{"compound": "AuInCr4Se8", "space_group": "F-43m", "method": "PBEsol", "net magnetic moment μ [μ_B/atom]": 0.85}
{"compound": "ordered Sb2Se1.5Te1.5", "system": "sheet, +3% biaxial strain in its plane", "method": "PBEsol", "harmonic mean of the directional hole effective masses [m₀]": 0.452, "E_strained − E_unstrained [meV/atom]": 12.82, "mean normal membrane stress (tension positive) [N/m]": 2.259}